Calculated properties

## AlAuCa in P4/nmm
LDA results
enthalpy of formation: -0.73 eV/atom